Calculated properties

1. RhVS4 (Ima2): r2SCAN+rVV10 magnetic moment 0.00 μB/atom
2. Ti2W3Pt (P4/mmm): r²SCAN bulk modulus 242 GPa
3. Cu4MgRh3O8 (R-3m): r²SCAN (remark: the magnetic order is undecided) largest atomic moment 0.12 μB, magnetisation 0.06 T, size of the spin polarisation at Fermi level 69 %, lead of parallel spins over the best other order 2 meV per magnetic atom
4. TiW2O7 (I-4m2): HSE06+D3 calculated band gap 0.00 eV